Computed values

compound  space group  method  computed least direct gap [eV]  computed band gap with spin-orbit coupling [eV]
CaBiCrO5  Pbca, orthorhombic  r2SCAN+U  0.55  0.50